First-principles data

BaSr(O2)2 (C2/m) | r²SCAN | elastic constant C46 -3.2 GPa